First-principles data

crystal	symmetry	theory	result
Cr2Os3Ir3	Pm	r2SCAN meta-GGA	size of the spin moment per chromium atom with spin-orbit interaction included 1.34 μB
PtAu14Zn	No. 38	r2SCAN meta-GGA	ρλ product along the least favorable axis 17.6 ×10⁻¹⁶ Ω m²
V5Fe4Co	No. 123	r2SCAN meta-GGA	CIELAB lightness 77; redness (a*) 0.00; CIE b* -2; chroma (C*_ab) 2
RbTlS	No. 156	r²SCAN+rVV10	shortest Tl–S bond length 2.85 Å; shortest Rb–S bond length 3.18 Å